Calculations on vanadium replacing Hf (site 1 of 2) in TiHf2TaSe8 [P2/m, no. 10] (1 of 4 replaced) with r2SCAN+D3(BJ)-ATM (remark: doubtful: it includes the strain energy of another functional's geometry) yield a substitution energy E_sub of 2.17 eV.
Calculations on Te substituting for Br in Sr2CuO2Br [R-3m] (1 in 4) with PET-OMat-S (machine-learned potential) yield a substitution energy E_sub of 2.47 eV.
With PBEsol, we obtain for In substituting for Al in Sr2PdZnAl6 [R-3] (1 in 24) a substitution energy E_sub of 0.23 eV.
With PBEsol, we obtain for Ta replacing Hf (next to 2 C and 1 N) in Hf4CN [Cmmm, no. 65] (1 of 16 replaced) a substitution energy E_sub of 0.24 eV.
With r²SCAN, we obtain for Cu replacing Zn in BaYZn2Ge2 [P63/mmc, no. 194] (1 of 12 replaced) (remark: doubtful: the cells may be in different spin or electronic states, so their differences needn't come from the stated change) a substitution energy E_sub of -0.11 eV.
With r²SCAN, we obtain for Pd replacing Au in Hf4Pt3Au [Pm, no. 6] (1 of 4 replaced) a substitution energy E_sub of -0.31 eV.
Calculations on Cr substituting for Fe in Li2FeSiO4 [Pmn21] (1 in 4) with r²SCAN yield a substitution energy E_sub of -0.41 eV.
Calculations on S substituting for O (site 2 of 8) in W3AlO8 [P-1] (1 in 32) with r²SCAN yield a substitution energy E_sub of 4.62 eV.
Calculations on Ga replacing Al in AlN [P42/mnm, no. 136] (1 of 32 replaced) with PBEsol yield a substitution energy E_sub of 1.85 eV.
With r²SCAN, we obtain for Pd replacing Ni in Sc2Ni2O7 [Fd-3m, no. 227] (1 of 8 replaced) (remark: doubtful: two programs disagree under PBEsol) a substitution energy E_sub of 1.35 eV.
With MACE-MPA-0 (machine-learned potential), we obtain for Sb substituting for Pb (5-fold site) in Cs3NaPb4 [P21/m] (1 in 16) a substitution energy E_sub of -0.22 eV.
With HSE06, we obtain for Sn replacing Si in Bi2Si2O7 [C2/m, no. 12] (1 of 6 replaced) a substitution energy E_sub of 4.98 eV.